First-principles data

dimerized Si(100)-(2×1) with one terminal Si-F bond per dimer atom, etch step (*Si)2(*SiF)CF + F2(g) → (*Si)(*SiF)CF2 + *SiF (F2 breaking the C-Si back bond; C in place of the reacting Si atom), 1.18 nm² cell; r2SCAN+rVV10; outward surface dipole change per cell from before to after the step, with any gas-phase product removed: -0.05 e Å
α-cristobalite SiO2(101) with 4.9 single silanols per nm², reaction O-SiH2(NHtBu)* + H → O-SiH(NHtBu)* + H2 (hydrogen abstraction by a radical; following O-H* + SiH2(NHtBu)2 → O-SiH2(NHtBu)* + tBuNH2; the grafted Si is bonded to one O of the surface), 1.63 nm² cell; r2SCAN+rVV10; Δμ<sub>z</sub> per cell (z outward, surface after the step minus surface before, any gaseous product removed): -0.05 e Å